DFT results

tetragonal MgIn2SnAs4 (space group I-42m); r²SCAN+rVV10; electron effective mass in the ab plane: 0.059 mₑ; effective electron mass in the c direction: 0.062 mₑ
rhombohedral K3Sc3ZrS8 (space group R-3m); r²SCAN; magnitude of the Sc quadrupole coupling constant: 2.12 MHz; frequency of the uppermost Sc NQR line: 0.438 MHz; electric field gradient V_zz at Zr: 1.22 ×10²¹ V/m²; quadrupole asymmetry parameter for zirconium: 0.00; magnitude of the Zr quadrupole coupling constant: 5.18 MHz; frequency of the uppermost Zr NQR line: 1.55 MHz